First-principles data

| Formula | Space group | Case | Theory | Remark | Formation energy [eV per atom] |
|---|---|---|---|---|---|
| NiGaF6 | R-3 | spins ferromagnetic | r2SCAN meta-GGA | doubtful: it includes the strain energy of another functional's geometry | -2.4 |